{"compound": "BH2⁺ formation from gas-phase BH3 (e⁻ + BH3 → BH2⁺ + H + 2e⁻)", "method": "CCSD(T)//ωB97X-D3(BJ)", "remark": "not checked against measurements", "thermodynamic energy threshold E_thr at 0 K [eV]": 12.69}
{"compound": "gas-phase electron-impact dissociative ionization e + Hf(OH)3 → Hf(OH)2⁺ + OH + 2e", "method": "r2SCAN-D4//ωB97X-D3(BJ)", "remark": "not checked against measurements", "thermodynamic energy threshold E_thr at 0 K [eV]": 11.96}
{"compound": "gas-phase reaction e + SiF2(NiPr2) → NiPr2⁺ + SiF2⁻ + e (ion-pair formation, rearranged cation)", "method": "PBE0-D3(BJ)//ωB97X-D3(BJ)", "remark": "not checked against measurements", "thermodynamic energy threshold E_thr at 0 K [eV]": 6.78}
{"compound": "gas-phase electron-impact dissociative ionization e + Co(CO)(NO)(OH2) → Co(CO)(NO)⁺ + H2O + 2e", "method": "CCSD(T)//ωB97X-D3(BJ)", "remark": "not checked against measurements; some of this molecule's thresholds have a large triples correction", "thermodynamic energy threshold E_thr at 0 K [eV]": 8.42}
{"compound": "the gas-phase dissociative ionization e⁻ + SiH(NH2)3 → Si(NH2)3⁺ + H + 2 e⁻", "method": "PBE0-D3(BJ)//ωB97X-D3(BJ)", "remark": "not checked against measurements", "thermodynamic energy threshold E_thr at 0 K [eV]": 9.25}
{"compound": "gas-phase electron-impact dissociative ionization e + Mo(CO)2(NO) → Mo(CO)(NO)⁺ + CO + 2e", "method": "r2SCAN-D4//ωB97X-D3(BJ)", "remark": "not checked against measurements", "thermodynamic energy threshold E_thr at 0 K [eV]": 9.24}
{"compound": "gas-phase DEA channel IrI(CO) + e⁻ → IrI⁻ + CO", "method": "B2GP-PLYP-D3(BJ)//ωB97X-D3(BJ)", "remark": "not checked against measurements; a ground state's spin is unsure", "thermodynamic energy threshold E_thr at 0 K [eV]": 0.60}
{"compound": "gas-phase dissociative electron attachment e⁻ + ZrCl3(NMe2) → ZrCl3⁻ + NMe2", "method": "ωB97M-V//ωB97X-D3(BJ)", "remark": "not checked against measurements; a ground state's spin is unsure", "thermodynamic energy threshold E_thr at 0 K [eV]": 2.40}
{"compound": "gas-phase dissociative electron attachment e⁻ + W(NtBu)(NMe2) → W(NtBu) + NMe2⁻", "method": "r2SCAN-D4//ωB97X-D3(BJ)", "remark": "not checked against measurements; a ground state's spin is unsure", "thermodynamic energy threshold E_thr at 0 K [eV]": 3.26}
{"compound": "Mn(CO)3⁻ + Cl dissociation channel of electron attachment to an isolated MnCl(CO)3 molecule", "method": "ωB97M-V//ωB97X-D3(BJ)", "remark": "not checked against measurements; the double hybrid and the other functionals disagree; a ground state's spin is unsure; spin-contaminated", "thermodynamic energy threshold E_thr at 0 K [eV]": 3.11}
{"compound": "gas-phase ion-pair formation e⁻ + GeCpMe3 → GeMe3⁺ + Cp⁻ + e⁻", "method": "B2GP-PLYP-D3(BJ)//ωB97X-D3(BJ)", "remark": "not checked against measurements", "thermodynamic energy threshold E_thr at 0 K [eV]": 7.29}
{"compound": "SiH3⁻ formation from GeH3(SiH3) by gas-phase DEA with loss of neutral GeH3", "method": "CCSD(T)//ωB97X-D3(BJ)", "remark": "not checked against measurements", "thermodynamic energy threshold E_thr at 0 K [eV]": 1.73}
{"compound": "gas-phase dissociative electron attachment e⁻ + ZnCpCl → ZnCp⁻ + Cl", "method": "PBE0-D3(BJ)//ωB97X-D3(BJ)", "remark": "not checked against measurements", "thermodynamic energy threshold E_thr at 0 K [eV]": 2.54}
{"compound": "gas-phase dissociative ionization e⁻ + BMeF2 → BF2 + CH3⁺ + 2 e⁻", "method": "r2SCAN-D4//ωB97X-D3(BJ)", "remark": "not checked against measurements", "thermodynamic energy threshold E_thr at 0 K [eV]": 14.51}
{"compound": "gas-phase dissociative electron attachment e⁻ + MoCl5(NHtBu) → MoCl4(NHtBu)⁻ + Cl", "method": "PBE0-D3(BJ)//ωB97X-D3(BJ)", "remark": "not checked against measurements; the neutral has a lower form", "thermodynamic energy threshold E_thr at 0 K [eV]": -2.37}
{"compound": "gas-phase ion-pair formation e⁻ + Si(OH)(OMe)3 → Si(OH)(OMe)2⁺ + OCH3⁻ + e⁻", "method": "B2GP-PLYP-D3(BJ)//ωB97X-D3(BJ)", "remark": "not checked against measurements", "thermodynamic energy threshold E_thr at 0 K [eV]": 9.99}